Calculated properties

## Ba2InAlO5 [P6_3/mmc, No. 194]
DD-r2SCANH with spin-orbit coupling results
DD-r2SCANH minimum direct gap minus fundamental gap: 0.00 eV

## HfZrN [P-3m1, No. 164]
r²SCAN results
bulk modulus K: 172 GPa

## Zr3ZnS [Cmcm, No. 63]
r²SCAN results
mass per unit volume: 6.25 g/cc
E_hull (compound itself excluded from the hull): 7 meV per atom
energy of cohesion: 5.17 eV atom⁻¹
density of states at the Fermi level: 0.85 per eV per atom

## AuInTe2 [I-42m, No. 121]
r²SCAN results
mass per unit volume: 6.74 g/cc
E_hull (compound itself excluded from the hull): -18 meV per atom
energy of cohesion: 2.92 eV atom⁻¹

## Ba2CaWO6 [I4/m], (112) surface
r²SCAN results
surface energy per unit area: 1.14 J/m2

## Ba5Ru2O9(O2) [C2/c, No. 15]
r²SCAN results
bulk modulus K: 92 GPa

## sphalerite-type CdSe, Zn interstitial (Zn(i))
the study of a defect (r2SCAN, against HSE06's band edges) results
formation energy of the defect with the Fermi level at mid-gap, under growth conditions that favour it: 0.26 eV
interstitial formation energy at mid-gap (elemental reference): 0.09 eV

## Pd5InP [P4/mmm, No. 123], (112) surface
r²SCAN results
workfunction: 4.74 eV